formula; symmetry; system; functional; remark; d(O–Ge) for the 2 closest Ge neighboring O or its starting site [Å]; O–Ge distance for the 3rd nearest Ge atom among the neighbors of O and of its initial site [Å]; 4th shortest O···Ge contact distance among Ge atoms adjacent to O or to its initial position [Å]; O–Ge distance (5th to 6th nearest Ge among the neighbors of O and of its initial site) [Å]
diamond-cubic Ge; Fd-3m, No. 227; substitutional O, charge -2, O relaxed off the site, like an interstitial beside a vacancy; r²SCAN; rough, as its electronic state depends on the k-points; 1.83; 2.88; 3.07; 3.22